First-principles data

Ru(CH3C(CH2)C(CH2)CH2) on the Ru(10-15) surface was studied in optB88-vdW//rev-vdW-DF2 (remark: the same calculation in rev-vdW-DF2 missed its lab check), where its formation energy relative to Ru(s), CH4(g) and H2(g) equals 3.31 eV.